Computed values

formula; symmetry; case; experimental value; functional; result
NaReO4; I41/a; -; -; HSEsol; V/N 13.7 Å³ per atom
KRbAs; R-3m, rhombohedral; -; -; r²SCAN; magnetization M 0.00 μB/atom
Ta3Nb3V2Ir8Ge8; P-4; gap: own, wavelength: 365, period: 100, width: 30, height: 150; -; r²SCAN, with independent particles; "film n at 365 nm 3.69; thin-film extinction coefficient (k) at λ = 365 nm 2.43"
GaCdSbS; Pmn2₁, orthorhombic; temperature: 900, bands: hse06, carriers: electrons, doping: 19; -; perturbation theory (r²SCAN); high-frequency dielectric constant ε_∞ used in the AMSET calculation 9.1
MoTaB₂; Amm2, orthorhombic; -; -; r²SCAN; "shear elastic modulus 210 GPa; E 514 GPa"
BiLaTe₃; R3m, rhombohedral; -; -; HSE06 with spin-orbit coupling; "uniaxial spin fraction at the CB edge (HSE06) 50 %; HSE06 spin splitting at the conduction band minimum 344 meV; HSE06+SOC band gap 0.12 eV; fraction of the valence-band-edge spin texture along a single axis (HSE06) 50 %; HSE06 spin splitting at the valence band maximum 193 meV; linear-in-k spin-splitting parameter of the valence band edge from HSE06 2.54 eV Å"
Cr₂VSi₆; I4/mmm, tetragonal; -; -; r²SCAN; V/N 11.9 Å³ per atom
Ir₂SrBa₂O₉; P6₃/mmc, hexagonal; -; -; HSE06; "calculated minimum direct energy gap 2.23 eV; D_calc 7.42 g/cm3; decomposition energy ΔE_d (compound minus competing phases) 14 meV atom⁻¹"
ZnCd₂MgSb₄; P2₁, monoclinic; -; -; r²SCAN; V/N 27.9 Å³ per atom
Sn₃In; P-4m2, tetragonal; -; -; r²SCAN; magnetization M 0.00 μB/atom
CdNaAs; Pbca, orthorhombic; -; -; HSEsol; magnetization M 0.00 μB/atom
hexagonal copper(II) sulfide; -; -; density 4.6 g/cm³ (covellite), cohesive energy 668 kJ/mol (heats of formation); r²SCAN; "D_calc 4.73 g/cm3; decomposition energy ΔE_d (compound minus competing phases) 8 meV atom⁻¹; energy of cohesion 3.71 eV per atom; DOS at E_F 0.28 per eV per atom"
PtI2; R-3; temperature: 600, bands: hse06, doping: 21; -; Boltzmann transport at a constant relaxation time (r²SCAN's bands fitted to HSE06's, with spin-orbit coupling); "thermoelectric power for 10²¹ holes/cm³ at 600 K assuming a constant relaxation time 160 uV/K; hole transport effective mass at 600 K and a carrier density of 10²¹ cm⁻³ 9.09 mₑ; complexity factor N_v*K* for p-type doping of 10²¹ carriers/cm³ at 600 K 0.2; (S²σ)_max for hole doping (CRTA, τ = 10 fs, T = 600 K) 8.2 μW/(cm K²); (S²σ)_max for hole doping along the highest-PF axis (CRTA, τ = 10 fs, T = 600 K) 8.9 μW/(cm K²); p-type power factor anisotropy at 600 K (best-axis peak over worst-axis value at the same doping) 1.3"
MoHfKCsN₄; P2₁3, cubic; -; -; r²SCAN; V/N 20.1 Å³ per atom
PdMg₂O₄; Cmmm, orthorhombic; wavelength: 193; -; HSE06 with independent particles, at long wavelengths; "HSE06 independent-particle refractive index in the long-wavelength limit 2.16; HSE06 independent-particle birefringence in the long-wavelength limit 0.205"
La8Mg2P3S6; R-3m; -; -; GGA-PBEsol; V/N 24.0 Å³ per atom
HoNiZnSi2; I-4m2; -; -; r²SCAN; V/N 15.5 Å³ per atom
niobium digermanide; Fddd, orthorhombic; spin-orbit: if heavy; -; anisotropic Eliashberg theory in r²SCAN; anisotropic Eliashberg T_c (r2SCAN, with any spin-orbit correction) 1.2 K
Cs2MgSnCl6; Fm-3m; temperature: 600, bands: hse06, carriers: holes, doping: 19; -; perturbation theory (r²SCAN); high-frequency dielectric constant ε_∞ used in the AMSET calculation 3.2
Al₁₅ZrTb₄; R-3m, rhombohedral; -; -; r²SCAN; "shear elastic modulus 67 GPa; E 159 GPa"
TcMo₂; I4/mmm, tetragonal; -; -; r²SCAN+rVV10; calculated VBM–CBM gap 0.00 eV
Al₄MgTe₇; P2₁, monoclinic; -; -; HSEsol; V/N 30.5 Å³ per atom
disilicon carbide(1 0 1) surface; P4₃2₁2, tetragonal; -; -; r²SCAN; surface formation energy 1.50 J/m²
Bi₇Pb₂Se; R3m, rhombohedral; -; -; r²SCAN+rVV10; V/N 34.1 Å³ per atom